Simulation summary

Zn5S2SeTe2 (R3m), (11-20) surface, 6.0 Å film / HISS+SOC / ionization potential 6.3 eV
orthorhombic TiBa₂S₃Se(010) slab (No. 71), 12.2 Å film / SG4 / ionization potential 4.3 eV
monoclinic gadolinium niobate(110) slab, 4.8 Å film / DFT-PBEsol / ionization potential 6.1 eV
PaCl4 (I41/amd), (001) surface, 7.5 Å film / DFT-r2SCAN / ionization potential 5.2 eV
orthorhombic cadmium telluride (CdTe) (No. 61), (010) facet, 9.2 Å film / DFT-HSE06 / ionization potential 5.9 eV [measured: CdTe (phase not stated): ionisation energy 5.78 eV (photothreshold)]
triclinic CrCa₂N₃(100) slab (No. 2), 9.4 Å film / DFT-PBEsol / ionization potential 2.7 eV
HgCd₂Te₃, thin (100)-oriented layer, about 14 Å thick ({11-20} on the underlying hexagonal axes), with S for the outermost Te / HLE16 / ionization potential 6.9 eV
CsO (Cmce), (110) surface, 13.3 Å film / HSE12s / ionization potential 2.8 eV
VSnPtSe6 (Cm), sheet, 2 layers / DFT-r2SCAN (remark: doubtful) / ionization potential 5.8 eV
monoclinic Ba₂GeO₂Te₂(010) slab (No. 11), 9.6 Å film / HSE03 / ionization potential 5.2 eV
cubic Rb3Bi (Fm-3m), (110) surface, 12.6 Å film / DFT-r2SCAN / ionization potential 2.4 eV
MoWZrS₆, nanosheet / HISS / ionization potential 6.9 eV
germanium diarsenide (GeAs₂), neutral Ge vacancy (VGe) (site 2 of 2) in a sheet, 48-atom cell / DFT (LDA) / ionization potential 5.2 eV
orthorhombic Al₂GaPSb₂(100) slab (No. 44), 4.2 Å film / DFT-HSE06 / ionization potential 5.7 eV
AsP5, neutral P-on-As antisite in a sheet, 30-atom cell / DFT-r2SCAN (remark: doubtful) / ionization potential 5.3 eV
trigonal FeMgRb₂H₆(112̄0) slab (No. 164), 9.0 Å film / HSE12s / ionization potential 4.6 eV